Computed values

Within RPBE on r2SCAN+rVV10 geometries, a short-circuited Mo(110)/Hf₀.₅Zr₀.₅O₂(001)/Mo(110) capacitor with a polar Pca2_1 film (8 cation planes thick, ordered alloy, bcc Mo strained to fit the film, abrupt single-domain model, polarization counted from cubic fluorite, with Zr in place of all the outermost cations at its top interface) (remark: not checked against measurements) is found to have an average electron barrier of the two contacts, poled up minus poled down of 0.25 eV and an up-polarity energy with respect to down polarity of -0.06 J/m^2.